Calculations on the Ca2Rh(111) surface [Fm-3m] (7.9 Å film) with DFT-PBEsol yield a work function Φ of 2.62 eV.
With DFT (LDA), we obtain for the ScNiSn(110) surface [F-43m] (6.5 Å film) a γ_surf of 1.76 J/m².
Calculations on the (110) surface of CrFe5Al4 [P4/mmm] (8.0 Å film) with DFT-PBEsol (remark: doubtful) yield a work function Φ of 4.75 eV.
Calculations on the point defect In_Cu^× (site 2 of 2) in MnCu4In [P63mc] (36-atom cell, from the pure elements) with MACE-MPA-0 (machine-learned potential) yield a formation enthalpy of 0.87 eV.
Calculations on the point defect V_Ge^× in La3CoGa3Ge2 [P31m] (27-atom cell) with DFT (r2SCAN) yield a mean radial displacement of the defect's first coordination shell (positive outward) of -0.017 angstrom and a maximum host-atom displacement of 0.097 angstrom.
With PET-MAD-S 1.6 (machine-learned potential), we obtain for the point defect Ge_Ga in Ti6ZnGa [Pm-3] (1 in 4) a substitutional energy of -0.47 eV.
With hybrid DFT (HSE06), we obtain for the Ta2MoMn(110) surface [P4/mmm] (4.4 Å film) a net magnetic moment μ of 0.75 Bohr magnetons per atom.
With DFT (r2SCAN), we obtain for HgZn2Te3 [Cm] a lattice parameter a of 16.47 angstrom, a b-axis length of 4.407 angstrom and a unit cell dimension c of 10.56 angstrom.